{"formula": "clean copper (111) surface", "case": "ordered monolayer of the thiol C12H23F3S (R-SH → RS* + ½ H2, R = 12,12,12-trifluorododecyl), 4.55 × 10¹⁴ molecules/cm², 1 per cell", "xc": "r2SCAN+rVV10 on rev-vdW-DF2 geometries", "remark": "this kind of calculation missed its lab check; without the metal adatoms that real thiolates bind; such changes were mostly too negative", "ΔΦ [eV]": 0.06}
{"formula": "clean tungsten (110) surface", "case": "ordered monolayer of the thiol C2H6S (R-SH → RS* + ½ H2, R = ethyl), 4.72 × 10¹⁴ molecules/cm², 1 per cell", "xc": "BEEF-vdW on rev-vdW-DF2 geometries", "remark": "this kind of calculation missed its lab check; such changes were mostly too negative", "ΔΦ [eV]": -1.97}
{"formula": "bare Ag(111)", "case": "ordered monolayer of the carboxylic acid C9H18O2 (R-COOH → RCOO* + ½ H2, R = octyl), 4.63 molecules per nm², 1 per cell", "xc": "r2SCAN+rVV10 on rev-vdW-DF2 geometries", "remark": "this kind of calculation missed its lab check; such changes were mostly too negative", "ΔΦ [eV]": -0.41}
{"formula": "bare (001) surface of the monoclinic polymorph of WO3", "case": "ordered monolayer of the thiol C8H18S (R-SH → RS* + H*, R = octyl, H* on a surface anion), 3.69 × 10¹⁴ molecules/cm², 2 per cell", "xc": "rev-vdW-DF2", "remark": "this kind of calculation missed its lab check; such changes were mostly too negative; protons moved, so the layer isn't quite the equation's product", "work function change upon coating (vacuum level shift, no band bending) [eV]": -1.85}
{"formula": "bare (0001)-oriented α-Al2O3 substrate", "case": "ordered monolayer of the carboxylic acid C5H10O2 (R-COOH → RCOO* + H*, R = butyl, H* on a surface anion), 5.11 × 10¹⁴ molecules/cm², 1 per cell", "xc": "rev-vdW-DF2", "remark": "this kind of calculation missed its lab check; such changes were mostly too negative", "work function change upon coating (vacuum level shift, no band bending) [eV]": -0.37}
{"formula": "clean molybdenum (110) surface", "case": "ordered monolayer of the alkyne C8H6 (R-C≡CH → RCC* + ½ H2, R = phenyl), 4.09 × 10¹⁴ molecules/cm², 2 per cell", "xc": "optB88-vdW on rev-vdW-DF2 geometries", "remark": "this kind of calculation missed its lab check; such changes were mostly too negative; noisy by about 0.05 eV", "ΔΦ [eV]": -0.73}
{"formula": "clean cobalt (0001) surface", "case": "ordered monolayer of the amine C6H7N (R-NH2 → RNH2*, R = phenyl), 3.17 × 10¹⁴ molecules/cm², 1 per cell", "xc": "optB88-vdW on rev-vdW-DF2 geometries", "remark": "this kind of calculation missed its lab check; such changes were mostly too negative; noisy by about 0.05 eV", "ΔΦ [eV]": -1.95}
{"formula": "Si(100)-(2×1), with one H on each dimer atom", "case": "ordered monolayer of the alkene C10H20 (Si-H* + R-CH=CH2 → Si-CH2CH2R*, R = octyl), 3.38 molecules per nm², 2 per cell", "xc": "rev-vdW-DF2", "remark": "this kind of calculation missed its lab check; such changes were mostly too negative", "work function change upon coating (vacuum level shift, no band bending) [eV]": -0.71}
{"formula": "clean gold (111) surface", "case": "ordered monolayer of the phosphonic acid C4H11O3P (R-PO(OH)2 → RPO3H* + ½ H2, R = butyl), 3.43 × 10¹⁴ molecules/cm², 1 per cell", "xc": "optB88-vdW on rev-vdW-DF2 geometries", "remark": "this kind of calculation missed its lab check; such changes were mostly too negative; noisy by about 0.05 eV; without the herringbone reconstruction", "ΔΦ [eV]": -0.77}
{"formula": "clean ruthenium (0001) surface", "case": "ordered monolayer of the thiol C11H24OS (R-SH → RS* + ½ H2, R = 11-hydroxyundecyl), 5.29 × 10¹⁴ molecules/cm², 1 per cell", "xc": "optB88-vdW on rev-vdW-DF2 geometries", "remark": "this kind of calculation missed its lab check; such changes were mostly too negative; noisy by about 0.05 eV", "ΔΦ [eV]": -1.56}
{"formula": "bare (001) surface of the monoclinic polymorph of HfO2", "case": "ordered monolayer of the sulfonic acid C4H10O3S (R-SO3H → RSO3* + H*, R = butyl, H* on a surface anion), 2.53 × 10¹⁴ molecules/cm², 2 per cell", "xc": "rev-vdW-DF2", "remark": "this kind of calculation missed its lab check; such changes were mostly too negative; includes a rearrangement of the surface", "work function change upon coating (vacuum level shift, no band bending) [eV]": -1.44}
{"formula": "α-cristobalite SiO2(101) with 4.9 single silanols per nm²", "case": "ordered monolayer of the silanetriol C11H26O4Si (O-H* + R-Si(OH)3 → O-Si(OH)2R* + H2O, R = 11-hydroxyundecyl), 2.45 molecules per nm², 1 per cell", "xc": "BEEF-vdW on rev-vdW-DF2 geometries", "remark": "this kind of calculation missed its lab check; such changes were mostly too negative; the silanes aren't cross-linked", "work function change upon coating (vacuum level shift, no band bending) [eV]": -0.62}
{"formula": "clean Cu2O(111)", "case": "ordered monolayer of the amine C8H19N (R-NH2 → RNH2*, R = octyl), 3.23 × 10¹⁴ molecules/cm², 1 per cell", "xc": "rev-vdW-DF2", "remark": "this kind of calculation missed its lab check; such changes were mostly too negative; a non-stoichiometric surface may be more stable; includes a rearrangement of the surface", "work function change upon coating (vacuum level shift, no band bending) [eV]": -2.46}
{"formula": "adsorbate-free anatase TiO2(101)", "case": "ordered monolayer of the thiol C6H6S (R-SH → RS* + H*, R = phenyl, H* on a surface anion), 5.17 × 10¹⁴ molecules/cm², 2 per cell", "xc": "BEEF-vdW on rev-vdW-DF2 geometries", "remark": "this kind of calculation missed its lab check; such changes were mostly too negative", "work function change upon coating (vacuum level shift, no band bending) [eV]": -0.92}
{"formula": "clean TiN(100)", "case": "ordered monolayer of the sulfonic acid C12H26O3S (R-SO3H → RSO3* + ½ H2, R = dodecyl), 4.48 × 10¹⁴ molecules/cm², 2 per cell", "xc": "BEEF-vdW on rev-vdW-DF2 geometries", "remark": "this kind of calculation missed its lab check; such changes were mostly too negative", "ΔΦ [eV]": 0.88}
{"formula": "β-Si3N4(0001) with 6.0 OH and 6.0 NH per nm²", "case": "ordered monolayer of the aminosilane C14H16F17NSi (O-H* + R-SiMe2(NMe2) → O-SiMe2R* + HNMe2, R = 1H,1H,2H,2H-perfluorodecyl), 2 molecules per nm², 1 per cell", "xc": "BEEF-vdW on rev-vdW-DF2 geometries", "remark": "this kind of calculation missed its lab check; such changes were mostly too negative", "work function change upon coating (vacuum level shift, no band bending) [eV]": -0.12}